First-principles data

CdZnS2 in P-6m2 by LDA → calculated direct band gap 0.410 eV
cubic lead fluoride by HSE06+SOC → calculated direct band gap 5.505 eV [measured: band gap 5.0 eV (CaF2 type, approximate)]
PbSrHfTiO6 in Pmm2 by HSE06 → calculated direct band gap 4.471 eV
W3MoO12 in I4mm by HSE06@PBE → calculated direct band gap 2.002 eV
Mg2Zn2S3Se in P3m1 by GW (G0W0@PBE) → calculated direct band gap 2.933 eV
W3MoSe8 in Imm2, +0.8% (010) biaxial strain by PBE → calculated direct band gap 1.232 eV
Cd5S3Se2 in Cm, -1.5% (001) biaxial strain by r²SCAN → calculated direct band gap 1.173 eV
Zn7S4Se3 in R3m by r²SCAN → calculated direct band gap 2.008 eV
Bi3SbTe6 in Cm by revPBE+D3(BJ) → calculated direct band gap 0.168 eV
Cd5HgS6 in P3m1, +3.38% shear deformation between [0001] and [11-20] by r²SCAN → calculated direct band gap 1.034 eV
zirconium disulfide in P-3m1 by B3LYP → calculated direct band gap 2.586 eV
ScInGaN3 in C2/c by HSEsol → calculated direct band gap 2.632 eV